- cubic PbSe(100)/tetragonal Ca4Sb2O(001) stack: r2SCAN+rVV10 with HSE06 band edges valence offset (film less substrate) -0.145 eV, conduction offset (film less substrate) -1.20 eV